* oxidation of the Ga–P bond in the GaP cluster model Ga(OH)₂(H₂O)-PH₂ by H₂O₂ in aqueous solution, 4 additional explicit water molecules, 1 M etchant, stepwise oxidation: r2SCAN-D4/SMD//B3LYP-D4 (remark: this method missed its lab check; includes the metal's uptake of water; the metal may hold too few waters) Gibbs free energy of the product complex relative to the separated reactants at 25 °C -361.1 kJ mol⁻¹
* the gas-phase abstraction Al(CH3CH(CH3)O)(CH3)2 + Cl → Al(CH3CH(CH3)O)(CH2)(CH3) + HCl: ωB97X-D3(BJ) reacting C-H bond length in reactant 1 1.10 Å, Mayer's bond order for the reacting carbon-hydrogen bond in the first-listed reactant 0.93, Hirshfeld charge q_Al in reactant 1 0.61 e, Hirshfeld charge of the reaction-site C atom in the first reactant -0.31 e
* β-Si3N4(0001) with 6.0 OH and 6.0 NH per nm², Zr atom (in C12H33N4Zr; bonded to 4 N, and to O of the surface) of reacted Zr(NEtMe)4 (turned into C12H33N4Zr (with H from the slab, on O)), coverage 0.67 per nm²: r2SCAN ΔSCF on r2SCAN+rVV10 geometries (remark: its lab check passed, but had no case like this; the surface is metastable, as it has a lower form; its calibration, in a metal, may not carry over; other products may be lower; less sure for a transition metal in a compound) Zr 3d5/2 BE (vs. E_vac of the adsorbate-free surface, one-point calibration to experiment) 185.70 eV
* clean (111) face of In₂O₃ in the bixbyite structure, etch step CH2F2(g) → CH2F (on 1 O) + F (on 2 In) (CH2F2 breaking its C-F bond), lateral cell size: 1.78 nm²: HSE06-D3(BJ)//r2SCAN+rVV10 (remark: not checked against measurements) adsorption energy E_ads before reaction (negative = exothermic) -0.59 eV, ΔE_rxn from isolated reactants to product -2.05 eV